First-principles data

r2SCAN+U gives TlBa2Cu2AmO7 (Pmm2) an average partial charge on thallium by Bader partitioning of 1.36 e, an average partial charge on barium by Bader partitioning of 1.57 e, an average partial charge on copper by Bader partitioning of 1.05 e, an average partial charge on americium by Bader partitioning of 2.11 e and an average partial charge on oxygen by Bader partitioning of -1.24 e.
r2SCAN+rVV10 gives C$_4$H$_{10}$Cl$_2$GaN (#14) an average partial charge on nitrogen by Bader partitioning of -1.29 e, an average partial charge on hydrogen by Bader partitioning of 0.06 e, an average partial charge on gallium by Bader partitioning of 1.66 e, an average partial charge on carbon by Bader partitioning of 0.07 e and an average partial charge on chlorine by Bader partitioning of -0.61 e.